DFT results

SbNO (space group P3₂); hybrid DFT (HSE06) (remark: doubtful: it includes the strain energy of another functional's geometry); heat of formation: 0.01 eV per atom
ZrTeS₄ (space group C2/m); DFT-LDA; heat of formation: -0.86 eV per atom
WMo₂AlC₂ (space group P6₃/mmc); SevenNet-0 (machine-learned potential); heat of formation: -0.13 eV per atom
BaPH (space group R3m); r2SCAN-L; heat of formation: -0.90 eV per atom
Nb₂V₂CN₃ (space group P3m1); optB88-vdW (remark: doubtful: it includes the strain energy of another functional's geometry); heat of formation: -1.01 eV per atom
Lu3ScN2O3 (space group Cm); DFT-LDA (remark: doubtful: it includes the strain energy of another functional's geometry); heat of formation: -2.93 eV per atom
Fr₂NaAlF₆ (space group Fm3̄m); DFT (r2SCAN); heat of formation: -3.37 eV per atom
ordered In₀.₂₅Ga₀.₇₅P₀.₅Sb₀.₅ (space group Pm); DFT (PBEsol); heat of formation: -0.14 eV per atom